Calculated properties

formula  space group  case  functional  remark  result
Sc-Ti compound ScTi3  Cmcm, no. 63  (001) surface, 4.7 Å film  DFT-PBEsol  -  surface formation energy 1.7 J/m2
Sc5CCl8  C2/m, no. 12  substitutional I impurity at the Cl site (ICl) (site 2 of 4), 1 in 16  PET-OMAD-S (machine-learned potential)  -  energy of substitution 1.4 eV
NaSO2Br  P21/m, no. 11  (010) surface, 11.0 Å film  DFT (LDA)  doubtful: it includes the strain energy of another functional's geometry  surface formation energy 0.2 J/m2
TiTaNi2Si2 (titanium tantalum nickel silicide)  Amm2, no. 38  -  DFT (LDA)  doubtful: it includes the strain energy of another functional's geometry  E_f -0.4 eV/atom
Ca6Pd2Ge (calcium palladium germanide)  P-62m, no. 189  (10-10) surface, 20.1 Å film  DFT (r2SCAN)  -  average DOS within approximately ±0.2 eV of the Fermi level 0.684 states/eV per atom
Nb-Pd-Zn compound NbPd3Zn2  P4/mmm, no. 123  -  DFT (r2SCAN)  -  unit cell dimension a 2.853 angstrom; c lattice constant 10.78 angstrom; calculated density 10.27 g/cm^3; average nearest-neighbor distance ⟨dNN⟩ 2.669 angstrom; shortest interatomic contact 2.633 angstrom
Mn2GeI6  P-31m, no. 162  -  SCAN+rVV10  not the ground state; doubtful: it includes the strain energy of another functional's geometry  E_f -0.8 eV/atom
SrHfPt  P4/nmm  (100) surface, 7.0 Å film  MS0  -  average DOS within approximately ±0.2 eV of the Fermi level 1.251 states/eV per atom
Ga4BNP4  R3m, no. 160  substitutional Mg impurity at the Ga site (MgGa) (site 4 of 4), 1 in 12  DFT (r2SCAN)  -  unit cell dimension a 3.592 angstrom; c lattice constant 44.90 angstrom; average of the 4 shortest interatomic distances from the doping site 2.335 angstrom; lattice volume change on a per-atom basis 0.387 %
Ba-Sr-Ca compound Ba4Sr3Ca2  C2/m, no. 12  (010) surface, 13.3 Å film  DFT (r2SCAN)  -  average DOS within approximately ±0.2 eV of the Fermi level 1.472 states/eV per atom
W2Ag2CuAl3  P4mm  Zr substituting for W (next to 4 Ag, 4 Al and 4 Cu), 1 in 8  DFT (r2SCAN)  -  energy of substitution -1.6 eV
Ba5Cd6  P-6m2  -  PET-OMat-S (machine-learned potential)  -  mean atomic volume 37 A^3/atom